First-principles data

crystal, system, theory, shortest Ru-Rh distance [Å], Bader charge of the Ru solute [e], "expansion normal to the boundary, relative to the clean one [Å]"
Ru at the Σ9 (221)[1-10] symmetric tilt grain boundary in fcc Rh, "substituting for Rh, 1.15 solute atoms per nm²", DFT-r2SCAN, 2.66, 0.27, 0.00